Calculated properties

| Formula | Symmetry | Case | Method | Remark | ¹³C isotropic hyperfine parameter a_iso [MHz] | Dipolar part of the ¹³C hyperfine interaction, (A∥ − A_iso)/2 [MHz] | Voronoi atomic spin population ρ [electrons] |
|---|---|---|---|---|---|---|---|
| C | Fd-3m | Sn on C's site next to a vacancy of C, charge -1, spin 1/2, about C2h symmetry, nucleus: C with 4 C at 1.51 to 1.55 Å, 1.51 Å from the atom with the most spin, mean of 4 alike | PBEsol on HSE06 geometries | not a gapped ground state in this method | -4.51 | 0.49 | 0.001 |
| 4H-silicon carbide | - | point defect Cd_{Si}, 4H polytype, charge +1, spin 3/2, on the hexagonal site of Si, about C3v symmetry, nucleus: C with 4 Si at 1.88 to 1.89 Å, 2.88 Å from the atom with the most spin, mean of 3 alike, the lower in isotropic coupling's size of 2 such | PBEsol on HSE06 geometries | - | 2.43 | 1.60 | 0.048 |